DFT results

When rhombohedral WMn₃O₆ (No. 148) (uniaxial strain ε = -1% along [11-20]) is calculated with r2SCAN (remark: not the ground state), the calculated bandgap is 1.12 eV. When tetragonal InBiOS₂ (No. 129) is calculated with BEEF-vdW, the calculated lowest direct band-gap energy E_dir is 1.481 eV. We ran PBEsol on trigonal K₅CsP₂ (No. 156) (keeping the RbK₅P₂ lattice) and found that its incompressibility is 17 GPa. When hexagonal ScBr₃ (No. 176) is calculated with PBEsol, the orientationally averaged effective hole mass (harmonic average) is 0.628 m_0, the Voigt–Reuss–Hill shear modulus is 6.61 GPa, the Young's modulus (Voigt–Reuss–Hill average) is 16.06 GPa, the C11 is 6.41 GPa and the C12 is 1.59 GPa. We ran BEEF-vdW on tetragonal Al₄P₃Sb (No. 115) and found that its CBM effective mass is 0.31 m_0. When monoclinic NiCoRu₂Sr₄Si₄ (No. 5) is calculated with optPBE-vdW, the calculated bandgap is 0.00 eV. We ran PET-MAD-S 1.6 (machine-learned potential) on LiAlSe2 (I4/mcm) and found that its lowest ω_opt(Γ) (< 0 if imaginary) is -146.9 cm^-1. When orthorhombic NiZrSi₃ (No. 65) is calculated with r2SCAN+rVV10, the mean density of states in a window of roughly ±0.2 eV centred on EF is 0.187 states/eV per atom. We ran HSE06 on rhombohedral Rh₃Li₂NaS₆ (No. 148) (uniaxial strain ε = +1.6% along [0001]) and found that its mean transverse strain ε_trans is -0.264 %. When unstrained ScCuO2 (phase not stated) is measured, the optical gap is 3.3 eV. When 2H-ScCuO2 (P63/mmc) (+1.5% shear strain between [11-20] and [1-100]) is calculated with AK13, the calculated bandgap is 2.76 eV. When triclinic ZnCdMg₂S₄ (No. 1) is calculated with PET-OMat-S (machine-learned potential), the Voigt–Reuss–Hill shear modulus is 21.56 GPa, the Young's modulus (Voigt–Reuss–Hill average) is 57.42 GPa, the largest normal-mode wavenumber at the simulation cell's Brillouin-zone center is 383.4 cm^-1, the total energy with respect to the R3m-ordered phase is -9.232 meV/atom, the νH is 0.332 and the longitudinal sound velocity vl (polycrystalline) is 5.179 km/s. When hexagonal AuMgP (No. 194) (under 12 GPa) is calculated with vdW-DF2, the V/N is 17.4 Å³/atom. When monoclinic Mg₄Cd₃SSe₆ (No. 8) is calculated with PET-MAD-S 1.6 (machine-learned potential), the V/N is 26.8 Å³/atom. When monoclinic SiO₂ (No. 12) is calculated with r2SCAN, the mean Si-site bond distance (CN = 6) is 1.781 Å. We ran SevenNet-0 (machine-learned potential) on rhombohedral GaYN₂ (No. 166) and found that its lowest ω_opt(Γ) (< 0 if imaginary) is 64.89 cm^-1. We ran r2SCAN on tetragonal La₂AsN (No. 123) and found that its E_form is -1.33 eV per atom. We ran r2SCAN0 on orthorhombic CBr₂O₄ (No. 33) and found that its calculated lowest direct band-gap energy E_dir is 4.403 eV. When rhombohedral Ag₄CdAs₂ (No. 166) is calculated with r2SCAN, the mean density of states in a window of roughly ±0.2 eV centred on EF is 0.141 states/eV per atom. We ran MACE-MPA-0 (machine-learned potential) on orthorhombic VCu₃Se₂Te₂ (No. 35) (Cmm2-type ordering) and found that its V/N is 24.5 Å³/atom. We ran PBEsol on rhombohedral SmKS₂ (No. 166) and found that its C12 is 25.82 GPa, its C13 is 24.64 GPa, its C33 is 63.07 GPa, its C44 is 24.23 GPa, its highest spin magnetic moment among all atomic sites is 5.229 Bohr magnetons and its νH is 0.263. When rhombohedral MnBr₃ (No. 148) (antiferromagnetic order between adjacent (0001) planes) is calculated with rev-vdW-DF2, the magnetic moment is 0.00 μB per atom. When hexagonal GaZnHf₄N₂ (No. 187) (+3% strain along the [11-20] axis, no transverse cell relaxation) is calculated with PBEsol, the calculated bandgap is 0.00 eV. We ran LDA on LiNbO3-type ZnGeO3 (R3c) (-1.6% biaxial strain in the (11-20) plane) and found that its V/N is 9.3 Å³/atom. When orthorhombic PdBaS₂ (No. 63) ((001) plane strained biaxially by -3%) is calculated with PBE0, the calculated bandgap is 2.37 eV. We ran HSE06 on cubic IrFe₄Ti (No. 216) (remark: doubtful) and found that its calculated bandgap is 0.00 eV. We ran LDA on rhombohedral WV₃Ta₂ (No. 166) ((11-20) plane strained biaxially by +2%) (remark: doubtful: the average over energy may be far from the value at the Fermi level itself, and can even change the other way) and found that its mean density of states in a window of roughly ±0.2 eV centred on EF is 0.519 states/eV per atom. When marcasite-type RhN₂ (uniaxial strain ε = +1.6% along [010]) is calculated with r2SCAN, the distance from N to its farthest first-shell neighbor is 1.304 Å and the mean transverse strain ε_trans is -0.228 %. We ran MACE-MPA-0 (machine-learned potential) on monoclinic NaRbO₆ (No. 12) (remark: doubtful: it relaxed to a cell whose proportions differ from the given one's by over 8%) and found that its lowest ω_opt(Γ) (< 0 if imaginary) is -126.5 cm^-1. We ran PBEsol on orthorhombic MoW₅Nb (No. 42) ((010) plane strained biaxially by +1%) and found that its mean density of states in a window of roughly ±0.2 eV centred on EF is 0.438 states/eV per atom, its strain-induced change in total energy is 5.011 meV/atom and its average in-plane stress (tensile positive) is 4.947 GPa. We ran PBEsol on Cd3Be5S4Se4 (P3m1) (at 12 GPa) and found that its V/N is 16.7 Å³/atom. When Au8Zn3 (C2/m) is calculated with r2SCAN, the mean density of states in a window of roughly ±0.4 eV centred on EF is 0.248 states/eV per atom, the Voigt–Reuss–Hill shear modulus is 29.24 GPa, the Young's modulus (Voigt–Reuss–Hill average) is 81.90 GPa, the νH is 0.401, the longitudinal sound velocity vl (polycrystalline) is 3.307 km/s and the vt (polycrystal) is 1.348 km/s. When hexagonal TaMo₂TiSe₈ (No. 187) is calculated with r2SCAN+rVV10, the mean density of states in a window of roughly ±0.4 eV centred on EF is 0.303 states/eV per atom.